Al6TaTi (#123), (001)-plane biaxial strain: +1%
functional: DFT-PBE
lattice constant a: 3.887 Å
lattice constant c: 8.589 Å
density: 4.998 g/cm³
mean distance to the nearest neighbour: 2.749 Å
shortest distance from Al to its first shell of neighbours: 2.749 Å
longest distance from Al to its first shell of neighbours: 2.903 Å

C2GeSi (#160)
functional: DFT-PBE
remark: without LO-TO splitting
highest zone-center phonon frequency: 897 cm⁻¹

strontium aluminum niobate (#123), (100)-plane biaxial strain: -3%
functional: DFT (LDA)
computed smallest direct gap: 0.818 eV

CaLa2O6Ti (#14), +0.75% uniaxial deformation along [010]
functional: MACE-MPA-0 (machine-learned potential)
volume: 14 Å³ per atom